Computed values

According to PBEsol, BaSrRhO3 in C2/m has an elastic Debye temperature of 393.6 K.
According to SevenNet-0 (machine-learned potential), Ta3Ir5 intermetallic in Pbam, No. 55 has a shear modulus (Hill average) of 30.39 GPa, a Young's modulus (Hill average) of 88.10 GPa, a highest zone-centre vibration of the computed cell of 142.7 cm⁻¹, a Poisson's ratio (Hill average) of 0.450, a longitudinal speed of sound in a polycrystal of 4.087 km/s and a transverse speed of sound in a polycrystal of 1.236 km/s.
At the HSE06 level, ordered InTe0.5Se0.5(11-20) surface in R-3m, No. 166 (4.2 Å slab) (remark: doubtful: it includes the strain energy of another functional's geometry) shows a surface energy of 0.23 J/m².
At the r²SCAN level, Bi substituting for Sb in PdSbF6 in Fm-3m (1 in 4) (remark: doubtful) shows a substitution energy of -0.39 eV.
According to r²SCAN, TiRhAs (titanium rhodium arsenide) in F-43m, No. 216 has a longitudinal speed of sound in a polycrystal of 5.822 km/s, a transverse speed of sound in a polycrystal of 2.862 km/s and an elastic Debye temperature of 373.8 K.
At the r²SCAN level, a free-standing 2D crystal of phosphorus shows an electron affinity of 4.12 eV.
According to PBEsol, a slab model of the (11-20) surface of Ge4C (around 7 Å thick, {110} surface in the parent cubic setting, substitutional Sn on the outermost Ge sites) has a work function of 4.30 eV.
According to r²SCAN+SOC, a (100) slab of WRhPt intermetallic in Imm2, No. 44 (5.5 Å slab) has a work function of 4.67 eV.
At the r²SCAN level, ZrIrP (zirconium iridium phosphide) in P31m, No. 157 shows a lattice constant a of 6.411 Å and a lattice constant c of 3.911 Å.
According to r²SCAN, Al3InGe4O14 in R-3m (remark: doubtful) has a hole mass (harmonic mean over directions) of 1.059 m_e.
At the PBEsol level, a (10-10) slab of Cd5ZnSe6 (cadmium zinc selenide) in P31m, No. 157 (19.1 Å slab) shows a theoretical smallest direct gap of 1.067 eV.
At the PBEsol level, a (100) film of Ta7Mo (about 9 Å thick ({110} on the underlying cubic axes), with Cr for the outermost Mo) shows a density of states within about 0.2 eV of the Fermi level of 1.157 states/eV per atom.
At the r²SCAN level, ScPd3Au3 intermetallic in R-3, No. 148 shows a density of states within about 0.4 eV of the Fermi level of 0.447 states/eV per atom.
According to r²SCAN, a (11-20) slab of Li4SrBi2 intermetallic in R-3m, No. 166 (11.9 Å slab) has an ionization energy of 4.05 eV.
At the r²SCAN level, In3Se2S2(001) surface in C2/m, No. 12 (19.9 Å slab) shows a density of states within about 0.2 eV of the Fermi level of 0.201 states/eV per atom.
According to r²SCAN-L, a Mn_{V} center in vanadium mononitride in I41md, No. 109 (1 of 18 replaced) has a net spin moment of the cell of 2 μB and a largest spin moment on one atom of 1.773 μB.